Computed values

When Na3Cu3P2Se7S (space group P1, triclinic) is calculated with r2SCAN, the mean separation ⟨d⟩ between selenium and its 2 closest neighbors is 2.327 angstrom.
When a (010)-oriented surface of Pb5SSe2Te2 (space group C2/m, monoclinic) (slab thickness = 6.6 Å) is calculated with WC (remark: doubtful: it includes the strain energy of another functional's geometry), the surface energy is 0.62 J m-2.
We ran PBEsol on a (001)-oriented surface of CoS2Cl2 (space group C2/m, monoclinic) (slab thickness = 20.9 Å) and found that its surface energy is 0.38 J m-2.
We ran rev-vdW-DF2 on a two-dimensional (2D) nanosheet of AgP2BiSe6 (space group R-3, rhombohedral) (2 monolayers) and found that its m_e* is 0.19 mₑ.
We ran HSE06 on a (010)-oriented surface of La2WN4 (space group Fddd, orthorhombic) (slab thickness = 5.3 Å) and found that its theoretical lowest direct bandgap is 2.369 eV.
When CaAu2GaAl (space group I-4m2) is calculated with PBEsol (remark: without LO-TO splitting), the ω_max(Γ) is 257 cm^-1.
When Hf3Pt2Se10 (space group C2/m, monoclinic) is calculated with vdW-DF-C09, the theoretical lowest direct bandgap is 0.635 eV.
When Sn4Te3Se (space group Pm-3m) is calculated with SevenNet-l3i5 (machine-learned potential), the Γ-point frequency of the computational cell's topmost phonon branch is 74.73 cm^-1.
When PbSn3Te2Se2 (space group Cmmm, orthorhombic) is calculated with SG4, the bulk modulus is 51 GPa.
We ran PBEsol on Rb2ZnAsH (space group P21/m) and found that its Debye temperature derived from elastic moduli is 184.3 K.
We ran PBEsol on the (100) surface of InGa3Al2N6 (space group C2) (4.8 Å film) and found that its conduction band minimum below the vacuum level is 4.38 eV.
We ran r²SCAN+SOC on a (0001)-oriented surface of GaSb (space group R-3m, rhombohedral) (slab thickness = 14.2 Å) and found that its DOS within ~0.2 eV of E_F is 0.581 states/eV per atom.
We ran PBEsol on a neutral Fe vacancy (VFe) (site 2 of 4) in Fe15Pd (space group Pm-3m, cubic) (32-atom simulation cell) and found that its DOS within ~0.4 eV of E_F is 1.010 states/eV per atom, its degree of spin polarisation around E_F is 9.69 %, its total magnetic moment per cell is 68.03 μ_B and its largest single-site spin moment (m_max) is 2.530 μ_B.
When a neutral H interstitial in La3GaO (space group P4/mmm) (25-atom cell, from the pure elements) is calculated with r2SCAN, the formation energy is -0.61 eV.
When a (010)-oriented surface of TiV6Mo5 (space group Cmmm, orthorhombic) (slab thickness = 12.9 Å) is calculated with r2SCAN, the work function Φ is 4.73 eV.
When a (10-10)-oriented surface of Ta2RuN3 (space group P-62m, hexagonal) (slab thickness = 17.7 Å) is calculated with mBEEF, the DOS within ~0.2 eV of E_F is 0.455 states/eV per atom.
We ran PBEsol on a (101)-oriented surface of YSc2Ir3 (space group P4/mmm, tetragonal) (slab thickness = 12.3 Å) and found that its work function Φ is 3.53 eV.
When a (010)-oriented surface of MgBeSe2 (space group Cm, monoclinic) (slab thickness = 9.6 Å) is calculated with LDA, the conduction band minimum below the vacuum level is 3.51 eV.
When the (010) surface of CdSn5Se6 (space group C2/m) (12.5 Å film) is calculated with PBEsol, the conduction band minimum below the vacuum level is 4.02 eV.
When AsP3 (space group R3, rhombohedral) is calculated with LDA, the C44 is 48.24 GPa, the Poisson's ratio (Voigt–Reuss–Hill average) is 0.302, the speed of sound (longitudinal, polycrystalline) is 4.620 km s⁻¹, the polycrystalline shear wave velocity is 2.461 km s⁻¹ and the Debye temperature derived from elastic moduli is 305.8 K.
When MgCdHf2Ti2O10 (space group Cm, monoclinic) is calculated with r2SCAN, the D_calc is 6.065 g cm⁻³, the mean nearest-neighbour distance is 1.961 angstrom, the a-axis lattice constant is 10.17 angstrom, the b lattice parameter is 3.854 angstrom, the unit-cell parameter c is 10.47 angstrom and the conventional unit cell angle β is 90.41 °.
When FeZn2Al4Ga2 (space group Amm2) is calculated with r2SCAN, the mean separation ⟨d⟩ between gallium and its 8 closest neighbors is 2.731 angstrom.
We ran LDA on a neutral N vacancy in Ti3AlCN (space group P-3m1) (48-atom cell) and found that its DOS within ~0.4 eV of E_F is 0.442 states/eV per atom.
We ran LDA on a (10-10)-oriented surface of Mg6In2Ga (space group P-62m, hexagonal) (slab thickness = 6.9 Å) (remark: doubtful: it includes the strain energy of another functional's geometry) and found that its surface energy is 0.72 J m-2.